Simulation summary

amorphous InGaZnO4 of low density (4.75 g/cm³), O atom (bonded to 1 In and 2 Zn; 3.53 Å from the defect) at an O vacancy holding one H (charge -1; as H on metal; the missing O was bonded to 2 In and 1 Ga; nearest metals Ga at 1.9 Å, In at 2.0 Å, In at 3.1 Å, Zn at 3.1 Å and In at 3.8 Å) | r2SCAN meta-GGA (remark: such values missed their lab check; a learned potential made the glass; it may ionize in a larger cell; metals trap two of the electrons, and in HSE06 such forms are almost never as stable as charge +1) | ¹⁷O quadrupole coupling constant (C_Q): 4.55 MHz | electric field gradient asymmetry parameter: 0.35
α-quartz SiO2(0001) with 9.7 OH per nm², all in geminal Si(OH)2 pairs, etch step (*O)2SiF(OH) + HF(g) + H2O(g) → (*O)SiF2(OH) + *OH + H2O(g) (HF breaking the Si-O back bond, with H2O as the proton's relay), 1.44 nm² cell | RPBE//r2SCAN+rVV10 (remark: not checked against measurements) | joint adsorption energy of both molecules prior to reaction, with negative values for bound states: -0.43 eV | energy change of reaction, separated reactants to products after desorption: 0.71 eV | best-site net reaction energy including product desorption, relative to the separated reactants: -0.04 eV | energy of reaction from the isolated reactants to the adsorbed products, without desorption: 0.57 eV